{"formula": "Cs3V13O28F12", "sg": "I-43m", "xc": "r2SCAN meta-GGA", "net magnetization [μ_B/atom]": 0.00}
{"formula": "double perovskite Sr2DySbO6", "xc": "r2SCAN meta-GGA", "remark": "4f moments left out", "net magnetization [μ_B/atom]": 0.00}
{"formula": "Nb6AsSeS6", "sg": "Pm", "xc": "r2SCAN meta-GGA", "net magnetization [μ_B/atom]": 0.02}
{"formula": "ordered Mg0.25Cd0.75S", "sg": "Pmn2_1", "xc": "r2SCAN+rVV10", "net magnetization [μ_B/atom]": 0.00}
{"formula": "NaAlSi2C3", "sg": "P4_2/mmc", "xc": "r2SCAN meta-GGA", "net magnetization [μ_B/atom]": 0.00}
{"formula": "Ga2Se5", "sg": "C2/m", "xc": "r2SCAN+rVV10", "net magnetization [μ_B/atom]": 0.00}
{"formula": "La3Sb5O12", "sg": "I-43m", "xc": "HSE06 hybrid DFT", "net magnetization [μ_B/atom]": 0.00}
{"formula": "TaO2F", "sg": "P3_121", "xc": "r2SCAN meta-GGA", "net magnetization [μ_B/atom]": 0.00}
{"formula": "Cu2WTe4", "sg": "P-42m", "xc": "r2SCAN+rVV10", "net magnetization [μ_B/atom]": 0.00}
{"formula": "Hf2CI2", "sg": "P2_1/m", "xc": "r2SCAN+rVV10", "net magnetization [μ_B/atom]": 0.00}
{"formula": "Co16Ni13", "sg": "I-43m", "xc": "r2SCAN meta-GGA", "net magnetization [μ_B/atom]": 1.34}
{"formula": "NaScS2", "sg": "R-3m", "xc": "r2SCAN+rVV10", "net magnetization [μ_B/atom]": 0.00}